Ni$_{5}$O$_{8}$ (R-3m) was studied in PBE+U, where its theoretical density equals 4.95 g/cm3.